| crystal | space group | functional | remark | result |
|---|---|---|---|---|
| AuGa5La | P4/mmm | DFT-r2SCAN | - | electrons per atom (filled shells, Ga 4s) 1.2; band centre from the Fermi level (filled shells, Ga 4s) -6.04 eV; electrons per atom (filled shells, Ga 4p) 1.8; band centre from the Fermi level (filled shells, Ga 4p) -3.39 eV |
| FeZrBr6 | C2/c | r2SCAN+U+rVV10 | - | mean Bader charge (Fe) 1.25 e; mean Bader charge (Zr) 2.28 e; mean Bader charge (Br) -0.59 e |
| B2NiW | Pnma | DFT-r2SCAN | - | permittivity at 633 nm (ε1) -0.49; permittivity at 633 nm (ε2) 22 |
| AsCaIr2Si | P4/nmm | DFT-r2SCAN | metallic, and in good metals electrons carry most of the heat | bulk over shear modulus 3.26; longitudinal sound speed 4.72 km/s; transverse sound speed 2.20 km/s; mean sound speed 2.48 km/s; Debye temperature 285 K; minimum lattice thermal conductivity 0.76 W/(m K) |
| Au2CaGaZn2 | P-3m1 | DFT-r2SCAN | - | states at the Fermi level 0.32 per eV per atom |
| PtSe2Ti6 | P-62m | DFT-r2SCAN | - | permittivity at 633 nm (ε1) -5.2; permittivity at 633 nm (ε2) 27 |
| BaCrF7Mg | P2_1/c | r2SCAN+U | - | elastic constant (C46) -8.7 GPa |
| (H3O)C2O2Cl3·5H2O | P-1 | r2SCAN+rVV10 | - | mean Bader basin volume (C) 5.2 Å³; mean Bader basin volume (H) 1.6 Å³; mean Bader basin volume (O) 18.1 Å³; mean Bader basin volume (Cl) 28.2 Å³ |
| Cl9Mg2PbRb3 | P-3m1 | r2SCAN+rVV10 | - | hole mass (in the ab plane) 1.8 m_e |
| LiPt7 | Fm-3m | DFT-r2SCAN | - | mean Bader basin volume (Li) 3.0 Å³; mean Bader basin volume (Pt) 16.5 Å³ |
| C20H20I3N4O2Re | P-1 | r2SCAN+rVV10 | - | electron mass (at 12° from [1−11]) 4.4 m_e; electron mass (at 19° from [110]) 23 m_e; electron mass (at 8° from [011]) 31 m_e |
| Mg5InSn6 | Immm | DFT-r2SCAN | - | elastic constant (C11) 61.3 GPa; elastic constant (C12) 35.1 GPa; elastic constant (C13) 52.8 GPa; elastic constant (C22) 74.2 GPa; elastic constant (C23) 38.3 GPa; elastic constant (C33) 62.0 GPa |
| cesium hexafluorophosphate | R-3 | DFT-r2SCAN | - | electron mass (in the ab plane) 0.54 m_e; electron mass (along c) 0.59 m_e |
| IrNi3Sb8 | P2/m | DFT-r2SCAN | - | formation energy -0.24 eV per atom |
| CeAuCd | P-62m | DFT-r2SCAN | - | wavelength (dip in reflectance) 520 nm; reflectance (dip in reflectance) 50 % |
| BeBr2H2 | C2/c | r2SCAN+rVV10 | - | mean electron effective mass 0.52 electron masses |